Crystal; Space group; Case; Method; Remark; Result
zirconium trialuminide; Pm-3m; random vacancies on the Zr sublattice, 23% of Zr sites, equivalent to 5.8 per 100 total lattice sites; DFT (PBEsol); -; "root-mean-square displacement of atoms from their ideal lattice positions 0.08 Å; largest principal strain against the perfect crystal at equal volume (in any cell, uncertain by up to 2 points) 0.1 %"
amorphous InGaZnO4 with a low mass density of 4.75 g cm⁻³; -; "O atom (bonded to 2 In, 1 Ga and 1 Zn; 2.84 Å from the defect) at an O vacancy holding one H (charge +1; as H on metal; the missing O was bonded to 2 In, 1 Ga and 1 Zn; nearest metals Zn at 2.1 Å, Ga at 2.2 Å, In at 2.6 Å, In at 2.7 Å and Ga at 3.3 Å)"; LAK on r²SCAN geometries; "such values missed their lab check; a learned potential made the glass"; ¹⁷O QCC (C_Q) 2.78 MHz
CaF2; Fm-3m; Si on F's site; DD-RSH-CAM; a further charge may be stable; "highest thermodynamically stable charge state 5 e; lowest value of q among the stable charge states -3 e"
argon–tellurium neutral-atom pair in isolation; -; b = 0 trajectory on the lowest electronic state found, as a function of relative translational energy; scalar-relativistic Hartree-Fock; not checked against measurements; "apsis of the collision at 1000 eV 0.600 Å; apsis of the collision at 3000 eV 0.4036 Å"